Calculations on HfSi2O6 (C222, orthorhombic) ((100)-plane biaxial strain: -0.8%) with WC yield a conduction-band effective mass of 0.56 m_e.
Calculations on NbLuO4 (P-4m2, tetragonal) with PBE (remark: doubtful) yield a conduction-band effective mass of 0.60 m_e.
Calculations on In2AgLiTe4 (I-4, tetragonal) with r²SCAN+D3(BJ) yield a conduction-band effective mass of 0.15 m_e.
Calculations on Cs2Pb2Cl3Br3 (P-4m2) with PBE+SOC yield a conduction-band effective mass of 0.12 m_e.
With GFN1-xTB (tight binding), we obtain for B2NP (Cm, monoclinic) ((001)-plane biaxial strain: +1.5%) a conduction-band effective mass of 0.72 m_e.
Calculations on LiNbO3-type ZnSnO3 (R3c) with PBE yield a conduction-band effective mass of 0.20 m_e.
In experiments on unstrained TiBaO3 (P4mm), the electron mass is 6.5 m_e. Calculations on cubic TiBaO3 (Pm-3m, cubic) (uniaxial strain ε = +0.5% along [110]) with r2SCAN yield a conduction-band effective mass of 0.62 m_e.
Calculations on La2I3Br3 (P-6, hexagonal) ((11-20)-plane biaxial strain: -3%) with PBEsol yield a conduction-band effective mass of 1.40 m_e.
With LDA, we obtain for AlGaInN3 (P3m1, trigonal) a conduction-band effective mass of 0.16 m_e.
With PBEsol, we obtain for KBSi2O6 (P212121) (-3% uniaxial strain along [001]) a conduction-band effective mass of 0.52 m_e.
Calculations on AlInSc4N6 (Cm, monoclinic) with vdW-DF2 yield a conduction-band effective mass of 0.50 m_e.
With PBEsol, we obtain for InGaS3 (R32) (+0.8% biaxial strain in the (0001) plane) a conduction-band effective mass of 0.06 m_e.
Calculations on a sheet of VReS4 with PBE yield a conduction-band effective mass of 0.52 m_e.
With r2SCAN, we obtain for HfSr2GeO6 (Fm-3m, cubic) (at the lattice parameters of Sr2HfSnO6) a conduction-band effective mass of 0.36 m_e.
Calculations on YIn3Sc4N8 (Pm, monoclinic) ((001)-plane biaxial strain: +0.8%) with r2SCAN yield a conduction-band effective mass of 0.47 m_e.
Calculations on TiZrHf2Ba4O12 (I4mm, tetragonal) with revPBE yield a conduction-band effective mass of 0.77 m_e.